Simulation summary

rhombohedral Ac2IrHg (R-3m); r2SCAN; calculated Eg: 0.00 eV
Mg4Zn2Ga5 (P2/m); r2SCAN; occupation n_3d per Zn atom: 10; centre of gravity of the occupied Zn 3d states with respect to the Fermi energy: -7.85 eV; occupation n_4s per Ga atom: 1.4; centre of gravity of the occupied Ga 4s states with respect to the Fermi energy: -6.07 eV; occupation n_4p per Ga atom: 2.7; centre of gravity of the occupied Ga 4p states with respect to the Fermi energy: -3.40 eV